First-principles data

At the HSEsol level, Sr$_2$OsGaO$_6$ in Fm$\bar{3}$m (remark: not the ground state) shows a largest atomic spin magnetic moment of 1.404 Bohr magnetons.
According to r2SCAN, LiNiTiO4 in C2/c has a largest atomic spin magnetic moment of 0.890 Bohr magnetons.
According to vdW-DF-C09, As$_2$FeAlO$_6$ in Pmm2 has a largest atomic spin magnetic moment of 3.833 Bohr magnetons.
At the r2SCAN level, LiNiFeF$_6$ in P321 shows a largest atomic spin magnetic moment of 4.280 Bohr magnetons.